{"formula": "Ca2SnSbO6", "sg": "P21/m", "xc": "r2SCAN", "density [g/cc]": 5.39}
{"formula": "Ba2Pd4Sn3Ge", "sg": "P-4m2", "xc": "r2SCAN", "density [g/cc]": 7.88}
{"formula": "CaLa2Rh4Sn3", "sg": "#115", "xc": "r2SCAN", "density [g/cc]": 8.07}
{"formula": "SnSe", "sg": "#63", "experimental value": "SnSe (Pnma): density = 6.179 g/cm³", "xc": "r2SCAN+rVV10", "remark": "elastically unstable", "density [g/cc]": 4.91}
{"formula": "CoGa3", "sg": "#62", "xc": "r2SCAN", "remark": "elastically unstable", "density [g/cc]": 7.77}
{"formula": "Sr2PtAg3Sn4", "sg": "#115", "xc": "r2SCAN", "density [g/cc]": 7.77}
{"formula": "Sr2FeWO6", "sg": "#2", "xc": "r2SCAN+U", "density [g/cc]": 6.70}
{"formula": "Sc8MnAl2", "sg": "#71", "xc": "r2SCAN", "density [g/cc]": 3.25}
{"formula": "C15H12N4", "sg": "P-1", "xc": "r2SCAN+rVV10", "density [g/cc]": 1.39}
{"formula": "GeS", "sg": "#70", "experimental value": "GeS (amorphous): density = 3.31 g/cm³ (freshly precipitated powder)", "xc": "r2SCAN", "density [g/cc]": 4.04}
{"formula": "BaBi2F11", "sg": "#72", "xc": "r2SCAN", "density [g/cc]": 4.88}
{"formula": "AuInGeS3", "sg": "#63", "xc": "r2SCAN", "density [g/cc]": 6.16}
{"formula": "Ge2AsS2", "sg": "#12", "xc": "r2SCAN+rVV10", "remark": "elastically unstable", "density [g/cc]": 3.99}
{"formula": "La2Rh3PdSb4", "sg": "#115", "xc": "r2SCAN", "density [g/cc]": 8.89}
{"formula": "Ca4IrPt", "sg": "#15", "xc": "r2SCAN", "density [g/cc]": 5.68}
{"formula": "Y2GeWO8", "sg": "#82", "xc": "r2SCAN", "density [g/cc]": 6.52}
{"formula": "Ba8RhAg2Au", "sg": "P2/m", "xc": "r2SCAN", "density [g/cc]": 4.63}
{"formula": "LaBN", "sg": "#63", "xc": "r2SCAN", "density [g/cc]": 6.33}
{"formula": "LiH2PO2", "sg": "#12", "xc": "r2SCAN+rVV10", "density [g/cc]": 1.64}
{"formula": "Sr4NiRe2O12", "sg": "R-3m", "xc": "r2SCAN+U", "density [g/cc]": 6.85}
{"formula": "V4FeGaC2", "sg": "#187", "xc": "r2SCAN", "density [g/cc]": 6.38}
{"formula": "Ti6SnBi", "sg": "Amm2", "xc": "r2SCAN", "density [g/cc]": 6.96}
{"formula": "Sr2CaMoN4", "sg": "Pmn21", "xc": "r2SCAN", "remark": "elastically unstable", "density [g/cc]": 4.14}
{"formula": "BaSr12Ca3", "sg": "#123", "xc": "r2SCAN", "density [g/cc]": 2.48}
{"formula": "Zr3Ti3NiSb2", "sg": "#189", "xc": "r2SCAN", "density [g/cc]": 6.81}
{"formula": "MgGa6", "sg": "#125", "xc": "r2SCAN", "density [g/cc]": 5.61}
{"formula": "La3PdAu3", "sg": "Imm2", "xc": "r2SCAN", "density [g/cc]": 10.1}
{"formula": "Ba2AuIn3Sn4", "sg": "#115", "xc": "r2SCAN", "density [g/cc]": 7.10}
{"formula": "Bi8Ti4O21", "sg": "#5", "xc": "r2SCAN", "density [g/cc]": 8.29}
{"formula": "SnV5(PO4)6", "sg": "#1", "xc": "r2SCAN+U", "density [g/cc]": 3.56}
{"formula": "FeSbO2", "sg": "#166", "xc": "r2SCAN+U", "density [g/cc]": 6.32}
{"formula": "La5Ge3S", "sg": "#193", "xc": "r2SCAN", "density [g/cc]": 6.12}